DFT results

Crystal  Symmetry  System  Functional  Remark  Result
kieserite-type MgSeO4·H2O  C2/c  -  DFT-r2SCAN  -  electronic permittivity 2.59; ionic permittivity 3.23; refractive index 1.61; birefringence 0.075; reflectance below the gap 0.054; electronic polarisability 7.98 Å³ per formula unit
monoclinic sodium thallium bromide (Na3TlBr6)  P21/c, monoclinic  -  r2SCAN+rVV10  -  volume 28 Å³/atom
Tl2WCl6  I4/mmm  -  r2SCAN+U+rVV10  -  nearest neighbours (W–Cl) 2.37 Å; nearest neighbours (Tl–Cl) 3.40 Å
hexagonal intermetallic TbAgPb  P63mc, hexagonal  n-type conduction  DFT-HSE06  -  highest power factor over relaxation time (300 K) 1.6 ×10¹⁰ W/(m K² s); highest power factor over relaxation time (600 K) 6.3 ×10¹⁰ W/(m K² s); highest power factor over relaxation time (900 K) 12 ×10¹⁰ W/(m K² s)
rhombohedral magnesium platinum oxide (Mg2Pt3O8)  R-3m, rhombohedral  -  DFT-HSE06  -  electronic permittivity 4.90; refractive index 2.21; birefringence 0.443; reflectance below the gap 0.143; electronic polarisability 20.6 Å³ per formula unit
trigonal ZnCdSr2O2S2  P3m1, trigonal  T = 300 K  DFT-r2SCAN  -  cubic forces at classical thermal displacements percent of harmonic 22; four phonon percent of heat carrying phonons scattering 9; tunnelling percent of conductivity 2
hexagonal Yb4OCl6  P63mc, hexagonal  -  DFT-r2SCAN  -  mean on site force constant (Yb) 90 N/m; mean on site force constant (O) 151 N/m; mean on site force constant (Cl) 60 N/m
B1 lead monoselenide  -  n-type conduction  r2SCAN+SOC  The undoped crystal's own electrons and holes change the coefficient by 10 μV/K or more up to 10¹⁸ per cm³ at 300 K, up to 10¹⁹ at 600 K and up to 10¹⁹ at 900 K, and the second set's often at heavier doping and lower temperature too. Those values hang on the gap, and on giving electrons and holes the same relaxation time. r2SCAN usually makes a gap too narrow. HSE06 gives these bands a gap of 0.14 eV  Seebeck coefficient at 900 K (doping 1e+18 per cm³) -11 μV/K; Seebeck coefficient at 900 K (doping 1e+19 per cm³) -90 μV/K; Seebeck coefficient at 900 K (doping 1e+20 per cm³) -146 μV/K